DFT results

crystal; symmetry; system; theory; remark; ionization potential [eV]; measured
AlAsGa₂P₂; P3m1; (112̄0) surface plane, 3.9 Å film; HSE06@PBE; -; 6.08; -
OPb; Pmn2₁; 2D sheet, 1 layer; HSE06@PBE; -; 5.43; -
Al₂GaInN₄; I4̄; (100) surface plane, 11.3 Å film; r2SCAN; -; 5.04; -
wurtzite Si₀.₅Ge₀.₅; P6₃mc; (101̄0) surface plane, 16.9 Å film, hydrogen-capped; r2SCAN; -; 4.40; -
CrMn₂O₆; Cmce; 2D sheet, 1 layer; PBE+D3(BJ); -; 7.27; -
HfO₂; P4₂/nmc; (100) surface plane, 10.7 Å film; r2SCAN; -; 5.98; -
AlIn₂P₃; I4̄m2; (100) surface plane, 6.1 Å film; PBEsol; -; 5.32; -
GeSi3; P21/m; (010) surface, 3.9 Å film, hydrogen-capped; PBE; -; 5.58; -
3R-MoSSe; -; 2D sheet, 2 layers; optB86b-vdW; doubtful; 4.67; -
GaAl2P3; P3m1; (11-20) surface, 5.8 Å film; HSE06@PBE; -; 6.08; -
AlAs₂Ga₂P; I4̄m2; (100) surface plane, 4.0 Å film; HSE06@PBE; -; 5.84; -
ordered GaP₀.₅As₀.₅; P3m1; (112̄0) surface plane, 7.8 Å film; LDA; -; 5.49; -
InSbSTe2; R3m; sheet, 2 layers; r2SCAN+D3(BJ); doubtful; 5.58; -
AlN₂Y; R3m; (112̄0) surface plane, 5.1 Å film; PBEsol; -; 3.61; -
AlAsGa₂Sb₂; P3m1; (112̄0) surface plane, 6.4 Å film; SCAN; -; 5.04; -
Sn3S3TeSe2; -; sheet; PBEsol; doubtful; 6.05; -
O₄SnTi; Cmmm; (010) surface plane, 6.7 Å film; PBEsol; -; 7.55; -
Mg2Ge3O8; C2/m; (100) surface, 4.9 Å film; PBEsol; -; 5.23; -
Hf₂SSe₅Zr; Cm; 2D sheet, 1 layer; LDA; doubtful; 5.86; -
AlSb; -; (110) surface plane, 10.9 Å film; PBE; -; 4.83; ionisation energy = 5.22 eV (single crystal, (110) face, 2e+17 carriers per cm³, 300 K, p-type, photoemission threshold)
ordered InAs₀.₅Sb₀.₅; P3m1; (112̄0) surface plane, 6.7 Å film; PBEsol; -; 5.02; -
GaIn₃Se₂Te₂; C2; (100) surface plane, 12.2 Å film; r2SCAN; doubtful: the cells may differ in a second way, such as a distortion that only some of them made, so their differences needn't come from the stated change; 5.19; -
Sn2SeS3; -; sheet; PBE; -; 6.51; -
Mg2Zn3S5; R3m; (11-20) surface, 7.7 Å film; r2SCAN; -; 6.45; -